DFT results

gas-phase dissociative ionization e⁻ + TiCl2(NEt2) → TiCl(NEt2) + Cl⁺ + 2 e⁻; PBE0-D3(BJ)//ωB97X-D3(BJ) (remark: not checked against measurements); thermodynamic threshold energy at 0 K: 17.73 eV
the gas-phase dissociative ionization e⁻ + SbH2Et → SbHEt + H⁺ + 2 e⁻; CCSD(T)//ωB97X-D3(BJ) (remark: not checked against measurements); thermodynamic threshold energy at 0 K: 16.41 eV
the gas-phase dissociative electron attachment e⁻ + Rh(EtCp)(C2H4)2 → Rh(C2H4)2 + EtCp⁻; B2GP-PLYP-D3(BJ)//ωB97X-D3(BJ) (remark: not checked against measurements); thermodynamic threshold energy at 0 K: 2.14 eV
gas-phase dissociative ionization e⁻ + BH(NEtMe) → BH + NEtMe⁺ (rearranged) + 2 e⁻; ωB97M-V//ωB97X-D3(BJ) (remark: not checked against measurements); thermodynamic threshold energy at 0 K: 9.72 eV
gas-phase dissociative electron attachment e⁻ + GeH2(OMe) → GeH2⁻ + OCH3; PBE0-D3(BJ)//ωB97X-D3(BJ) (remark: not checked against measurements); thermodynamic threshold energy at 0 K: 1.41 eV
gas-phase dissociative electron attachment e⁻ + GeH2(NCMe) → GeH(NCMe) + H⁻, NCMe: acetonitrile; B2GP-PLYP-D3(BJ)//ωB97X-D3(BJ) (remark: not checked against measurements); thermodynamic threshold energy at 0 K: 2.35 eV
gas-phase dissociative electron attachment e⁻ + MoCp(CO)2 → Mo(CO)2 + Cp⁻; ωB97M-V//ωB97X-D3(BJ) (remark: not checked against measurements; a ground state's spin is unsure); thermodynamic threshold energy at 0 K: 2.70 eV
gas-phase dissociative ionization e⁻ + HfMeF → HfF + CH3⁺ + 2 e⁻; r2SCAN-D4//ωB97X-D3(BJ) (remark: not checked against measurements; the spin-orbit correction may lower a closed shell slightly too much); thermodynamic threshold energy at 0 K: 13.09 eV
reaction RhCl(CO)3(g) + e⁻ → Rh(CO)3⁺(g) + Cl(g) + 2e⁻; ωB97M-V//ωB97X-D3(BJ) (remark: not checked against measurements); thermodynamic threshold energy at 0 K: 10.98 eV
the gas-phase ion-pair formation e⁻ + SiHMe(OEt)2 → SiHMe(OEt)⁺ + OEt⁻ + e⁻; B2GP-PLYP-D3(BJ)//ωB97X-D3(BJ) (remark: not checked against measurements); thermodynamic threshold energy at 0 K: 9.76 eV
gas-phase dissociative electron attachment e⁻ + Co(CO)(NO)(SMe2) → Co(CO)(SMe2) + NO⁻; ωB97M-V//ωB97X-D3(BJ) (remark: not checked against measurements; spin-contaminated); thermodynamic threshold energy at 0 K: 1.59 eV
the gas-phase dissociative ionization e⁻ + SiI(OMe) → SiI⁺ + OCH3 + 2 e⁻; r2SCAN-D4//ωB97X-D3(BJ) (remark: not checked against measurements); thermodynamic threshold energy at 0 K: 11.76 eV